First-principles data

r2SCAN molecular dynamics run on Mo(110), with half a layer of O in threefold hollows (2×1), recoil ejection of Mo from the surface, kick along the outward normal to the Mo atom, which has 10 Mo-Mo and 1 Mo-O bonds to the surface and lies 1.20 Å below the highest atom, 1.12 nm² cell at 0 K, one trajectory after a recoil of 9.246 eV finished: restoring force on Mo at 13.78 fs = 4.17 eV/Å, restoring force on Mo at 25.75 fs = 2.47 eV/Å, restoring force on Mo at 41.68 fs = 1.99 eV/Å, restoring force on Mo at 59.28 fs = 1.82 eV/Å, restoring force on Mo at 77.28 fs = 1.72 eV/Å, restoring force on Mo at 98.28 fs = 2.23 eV/Å